Computed values

Crystal; Space group; System; Method; Remark; Result
TaMoN2; P-3m1; -; r2SCAN; -; "mean density of states in a window of roughly ±0.2 eV centred on EF 0.390 states/eV per atom; ⟨vF⟩ 6.239 10⁵ m/s"
SrMgGa4; -; (10-10) film, about 12 Å thick (on the ordered crystal's own axes), with Al for the outermost Ga; r2SCAN; doubtful; mean density of states in a window of roughly ±0.2 eV centred on EF 0.409 states/eV per atom
Ta4Rh5In; P4/mmm; (110) surface, 6.1 Å film; HSE06; -; mean density of states in a window of roughly ±0.2 eV centred on EF 0.536 states/eV per atom
Y6C2N; C2/m; (010) surface, 7.1 Å slab; r2SCAN; -; mean density of states in a window of roughly ±0.2 eV centred on EF 0.904 states/eV per atom